## silicon(IV) oxide (SiO2), (110)-oriented film, around 12 angstroms thick, outermost oxygen swapped out for selenium
PBE results
remark: doubtful
density of states within about 0.2 eV of the Fermi level: 0.091 states/eV per atom

## PtCuAl4 (100) surface [I422], 12.3 Å thick
MS2 results
density of states within about 0.2 eV of the Fermi level: 0.431 states/eV per atom

## tungsten monophosphide (WP), (100)-oriented film, around 9 angstroms thick, outermost phosphorus swapped out for antimony
PW91 results
density of states within about 0.2 eV of the Fermi level: 0.631 states/eV per atom

## TiCrH [Amm2], (110) surface, 7.5 Å film
PBE results
remark: doubtful
density of states within about 0.2 eV of the Fermi level: 0.846 states/eV per atom

## TaSnS4 [P2/m], sheet, 2 layers
r²SCAN+D3(BJ)-ATM results
density of states within about 0.2 eV of the Fermi level: 0.385 states/eV per atom

## Cr2In (110) surface [I4/mmm], 10.6 Å thick
r2SCAN results
density of states within about 0.2 eV of the Fermi level: 0.860 states/eV per atom

## fcc gold (001) surface, 4.2 Å thick
PBE results
density of states within about 0.2 eV of the Fermi level: 0.330 states/eV per atom

## Ru2Al3 (001) surface [I4/mmm], 14.3 Å thick
BLYP results
remark: doubtful
density of states within about 0.2 eV of the Fermi level: 0.214 states/eV per atom

## titanium monosilicide (TiSi), (001)-oriented film, around 10 angstroms thick, outermost silicon swapped out for copper
PBE results
density of states within about 0.2 eV of the Fermi level: 0.874 states/eV per atom
spin polarisation near the Fermi level: 10.70 %
largest spin moment on one atom: 0.310 μB

## TiW (010) surface [Cmmm], 4.5 Å thick
PBEsol results
density of states within about 0.2 eV of the Fermi level: 1.642 states/eV per atom

## metallic silver (Ag), (10-10)-oriented film, around 7 angstroms thick, outermost silver swapped out for aluminum
LDA (VWN) results
remark: doubtful
density of states within about 0.2 eV of the Fermi level: 0.331 states/eV per atom

## ZrTiN [Cmmm]
r²SCAN+SOC results
density of states within about 0.2 eV of the Fermi level: 0.484 states/eV per atom

## TiCoSi (10-10) surface [P-62m], 20.9 Å thick
r2SCAN results
density of states within about 0.2 eV of the Fermi level: 0.797 states/eV per atom

## V2MoRu (110) surface [Fm-3m], 6.4 Å thick
r2SCAN results
remark: doubtful: the k-mesh, or the interpolation on it, may be too coarse
density of states within about 0.2 eV of the Fermi level: 0.757 states/eV per atom

## HfTaPtSe6 [Cm], free-standing 2D crystal, 2-layer-thick film
r²SCAN+rVV10 results
remark: doubtful
density of states within about 0.2 eV of the Fermi level: 0.408 states/eV per atom

## eta-AuSn4 (001) surface [Ccce], 13.3 Å thick
PBEsol results
density of states within about 0.2 eV of the Fermi level: 0.496 states/eV per atom

## gray antimony (Sb)
LDA results
remark: doubtful
density of states within about 0.2 eV of the Fermi level: 0.076 states/eV per atom

## ZrTiSi2 [Pmn21]
PBE results
density of states within about 0.2 eV of the Fermi level: 0.289 states/eV per atom

## ZrN [P63/mmc], (10-10) surface, 10.9 Å film
LDA (VWN) results
density of states within about 0.2 eV of the Fermi level: 0.392 states/eV per atom

## YCo2B2 [I4/mmm], (101) surface, 13.3 Å film
r2SCAN results
density of states within about 0.2 eV of the Fermi level: 0.426 states/eV per atom

## MoGeSi (010) surface [Cmmm], 8.1 Å thick
PBEsol results
density of states within about 0.2 eV of the Fermi level: 0.435 states/eV per atom

## rock-salt scandium monoselenide (001) surface [Fm-3m], 10.8 Å thick
PBE results
density of states within about 0.2 eV of the Fermi level: 0.640 states/eV per atom

## columbium (Nb), (111)-oriented film, around 10 angstroms thick, outermost niobium swapped out for gold
revPBE results
remark: doubtful
density of states within about 0.2 eV of the Fermi level: 1.064 states/eV per atom

## Cu4Zn [I4/m]
r²SCAN+D4 results
density of states within about 0.2 eV of the Fermi level: 0.278 states/eV per atom

## PdNiGeSi [Pmm2]
PBE results
density of states within about 0.2 eV of the Fermi level: 0.314 states/eV per atom
mean Fermi velocity: 6.108 10⁵ m/s

## CoCu [P-6m2]
PBEsol results
density of states within about 0.2 eV of the Fermi level: 1.052 states/eV per atom
mean Fermi velocity: 3.036 10⁵ m/s
spin polarisation near the Fermi level: -66.78 %
largest spin moment on one atom: 1.532 μB

## Co2ZnSn [P4/mmm]
RPBE results
density of states within about 0.2 eV of the Fermi level: 0.584 states/eV per atom
mean Fermi velocity: 3.032 10⁵ m/s
spin polarisation near the Fermi level: 19.62 %
largest spin moment on one atom: 0.274 μB

## yttrium monobromide (YBr) [P-3m1]
LDA results
density of states within about 0.2 eV of the Fermi level: 1.379 states/eV per atom
mean Fermi velocity: 2.031 10⁵ m/s

## PdGe, (001) film, about 10 Å thick
PBE results
density of states within about 0.2 eV of the Fermi level: 0.519 states/eV per atom

## Ta2NbSi6 [C222], (001) surface, 6.6 Å film
RPBE results
density of states within about 0.2 eV of the Fermi level: 0.820 states/eV per atom

## hexagonal close-packed germanium (0001) surface, 5.0 Å thick
PW91 results
density of states within about 0.2 eV of the Fermi level: 0.256 states/eV per atom

## rock-salt LuSe [Fm-3m]
PBE+D4 results
density of states within about 0.2 eV of the Fermi level: 0.483 states/eV per atom
mean Fermi velocity: 8.490 10⁵ m/s